{"formula": "rhombohedral BaAl", "sg": "R-3m", "xc": "optB86b-vdW", "net magnetic moment [μB/atom]": 0.00}
{"formula": "tetragonal Mg6CdZnO8", "sg": "P4/mmm", "xc": "r2SCAN", "formation energy [eV/atom]": -2.51}
{"formula": "NaAlTe2", "sg": "I4/mcm", "xc": "r²SCAN+rVV10", "formation energy [eV/atom]": -0.81}
{"formula": "monoclinic Fe2(PO4)Cl", "sg": "C2/c", "xc": "r²SCAN+U with the gap of HSE06, with independent particles", "film's extinction coefficient k at 365 nm": 0.00, "film's refractive index n at 365 nm": 1.88}
{"formula": "tetragonal MgZr2Ga2", "sg": "P4/mbm", "case": "(211) face", "xc": "r2SCAN", "work function [eV]": 4.05}
{"formula": "hexagonal Ba3SbBO3", "sg": "P6_3/mmc", "xc": "r2SCAN", "formation energy [eV/atom]": -2.54}
{"formula": "cubic Dy6Mn23", "sg": "Fm-3m", "xc": "r2SCAN", "remark": "4f moments left out", "net magnetic moment [μB/atom]": 1.20, "observed": "saturation moment per atom 1.78 μB"}
{"formula": "orthorhombic Sr4Ag3Zn", "sg": "Pmm2", "xc": "r2SCAN", "volume [Å³/atom]": 31.6}
{"formula": "monoclinic KNb5Te8", "sg": "C2/m", "xc": "r²SCAN+rVV10", "width of the hyperbolic range of photon energy [eV]": 0.00, "chroma C*": 3, "lightness L*": 69, "redness a*": 3, "yellowness b*": 1, "least plasma energy over polarisations [eV]": 0.58}
{"formula": "orthorhombic NdIrGeSi", "sg": "Cmcm", "xc": "r2SCAN", "density [g/cm³]": 9.34, "energy above competing phases [meV/atom]": -6, "states at Fermi level [per eV per atom]": 0.41}
{"formula": "cubic Pa2Co6C", "sg": "Fm-3m", "xc": "r²SCAN, with independent particles", "film's extinction coefficient k at 365 nm": 4.03, "film's refractive index n at 365 nm": 4.37}
{"formula": "tetragonal V8Ni", "sg": "I4/mmm", "case": "(110) face, no spin", "xc": "r2SCAN", "surface energy [J/m2]": 2.61}
{"formula": "magnesite (MgCO3)", "sg": "R-3c", "xc": "HSE06", "theoretical band gap [eV]": 7.18}
{"formula": "orthorhombic La3AlS6", "sg": "Cmc2_1", "case": "(131) face", "xc": "r²SCAN+rVV10", "surface energy [J/m2]": 0.77}
{"formula": "tetragonal Fe3Rh", "sg": "P4/mmm", "case": "(311) face", "xc": "r2SCAN", "surface energy [J/m2]": 2.56}
{"formula": "orthorhombic Al5P3Se3", "sg": "Pmm2", "xc": "HSE06", "volume [Å³/atom]": 22.5}